- Ru5Rh2 (C2/m), Au(Rh) defect, sublattice concentration 1/10: r2SCAN substitution energy 0.74 eV
- CoNiSi4 (R-3m), neutral Si-on-Co antisite, 24-atom cell: r2SCAN density of states within about 0.4 eV of the Fermi level 0.237 states/eV per atom
- ZrSnS4 (P2/m): PET-OMat-S (machine-learned potential) (remark: doubtful: it includes the strain energy of another functional's geometry) formation energy -0.89 eV per atom
- In4Al2As3Sb3 (P1), neutral V(Sb) defect (next to 4 In), 24-atom cell, chemical potentials of the pure elements: TPSS (remark: doubtful: it includes the strain energy of another functional's geometry) formation energy 1.63 eV
- FeCo2Ni3 (C2/m), (100) surface, 6.0 Å slab: PBEsol computed band gap 0.00 eV
- CuAl2SiN4 (P-6m2): PBEsol (remark: without LO-TO splitting) highest zone-center phonon frequency 705 cm⁻¹
- Ir3Rh (C2/m): PBEsol lattice constant a 8.952 Å, lattice constant b 2.700 Å, lattice constant c 4.673 Å, density 20.29 g/cm³, mean distance to the nearest neighbour 2.688 Å, β of the conventional cell 99.98 °
- quartz-type GeO2, (0001) surface, 7.7 Å slab: PBE mean distance to the nearest neighbour 1.784 Å, distance between the film's outermost nuclei 5.628 Å, shortest distance between two atoms 1.757 Å
- wurtzite InP, (10-10) surface, 7.1 Å slab: PBE ionization potential 5.09 eV [experiment: InP (F-43m): ionisation energy 5.7 eV (photoemission threshold)]
- ε-Cu3Sn (Pmmn), (100) surface, 8.5 Å slab: PBE density of states within about 0.2 eV of the Fermi level 0.271 states/eV per atom
- CdSnS2 (R3m): r2SCAN+D3(BJ) (remark: doubtful) mean electron effective mass 0.46 electron masses
- In6Se5S (Cm), sheet, 1 layer: PBE+D3(BJ) formation energy -0.43 eV per atom